DFT results

Q: What does revPBE+D3(BJ) give for 1T-tin diselenide [P-3m1] (uniaxial strain ∥ [1-100]: +1.5%)?
A: The total energy per atom referenced to zero strain is 1.572 meV/atom and the tension-positive uniaxial stress is 1.353 GPa.

Q: What does PET-OMat-S (machine-learned potential) give for Sc3InN4 [C2/m] (-0.75% uniaxial strain along [001])?
A: The total energy per atom referenced to zero strain is 0.690 meV/atom and the tension-positive uniaxial stress is -2.439 GPa.

Task: estimate the DFT (PBEsol) result for Y2Sc3In2N7 [R3m] (+1% biaxial strain in the (0001) plane).
Answer: total energy per atom referenced to zero strain 3.132 meV/atom, average in-plane stress (σ<sub>xx</sub> + σ<sub>yy</sub>)/2 (tensile > 0) 4.061 GPa and m<sub>h</sub>* (harmonic average over directions) 0.643 m₀

Q: What does MACE-MPA-0 (machine-learned potential) give for monoclinic CuMnO<sub>2</sub> [C2/m] (shear strain of +3.6% between the [001] and [010] directions) (remark: not the ground state)?
A: The total energy per atom referenced to zero strain is 1.117 meV/atom and the shearing stress (τ) is 0.821 GPa.

Q: What does GFN1-xTB (tight binding) give for monoclinic SnGeSi [Cm] (under biaxial strain of +0.8% in the (100) plane)?
A: The total energy per atom referenced to zero strain is 0.874 meV/atom and the average in-plane stress (σ<sub>xx</sub> + σ<sub>yy</sub>)/2 (tensile > 0) is 0.708 GPa.

Task: estimate the DFT (PBEsol) result for orthorhombic ordered PbS<sub>0.5</sub>Te<sub>0.5</sub> [Pmm2] (under biaxial strain of +3% in the (100) plane).
Answer: total energy per atom referenced to zero strain 12.20 meV/atom and average in-plane stress (σ<sub>xx</sub> + σ<sub>yy</sub>)/2 (tensile > 0) 2.034 GPa

Task: estimate the PET-OMat-S (machine-learned potential) result for 211 MAX phase Nb<sub>2</sub>AlC (under biaxial strain of +2% in the (11-20) plane).
Answer: total energy per atom referenced to zero strain 11.38 meV/atom and average in-plane stress (σ<sub>xx</sub> + σ<sub>yy</sub>)/2 (tensile > 0) 6.101 GPa

Task: estimate the r2SCAN meta-GGA result for trigonal Ge<sub>3</sub>C<sub>2</sub>S<sub>2</sub> [P3] (under biaxial strain of +3% in the (0001) plane).
Answer: total energy per atom referenced to zero strain 3.598 meV/atom, average in-plane stress (σ<sub>xx</sub> + σ<sub>yy</sub>)/2 (tensile > 0) 0.976 GPa and D(E) averaged from about 0.4 eV below to about 0.4 eV above E<sub>F</sub> 0.152 states/eV per atom

Task: estimate the PET-OMat-S (machine-learned potential) result for orthorhombic perovskite rubidium niobate (uniaxial strain ∥ [001]: +1.2%).
Answer: total energy per atom referenced to zero strain 0.372 meV/atom and tension-positive uniaxial stress 0.636 GPa

Task: estimate the DFT (PBEsol) result for SrPbHf2O6 [Amm2] (-2.4% uniaxial strain along [010]).
Answer: total energy per atom referenced to zero strain 6.398 meV/atom and tension-positive uniaxial stress -6.018 GPa

Task: estimate the r2SCAN+D3(BJ) result for monoclinic HfPtS<sub>4</sub> [P2/m] (under biaxial strain of +3% in the (100) plane, other dimensions fixed).
Answer: total energy per atom referenced to zero strain 18.83 meV/atom and average in-plane stress (σ<sub>xx</sub> + σ<sub>yy</sub>)/2 (tensile > 0) 4.630 GPa

Q: What does CHGNet 0.3.0 (machine-learned potential) give for tetragonal ordered Cd<sub>0.8</sub>Hg<sub>0.2</sub>Se [I-4m2] (under biaxial strain of +3% in the (100) plane)?
A: The total energy per atom referenced to zero strain is 5.432 meV/atom and the average in-plane stress (σ<sub>xx</sub> + σ<sub>yy</sub>)/2 (tensile > 0) is 0.850 GPa.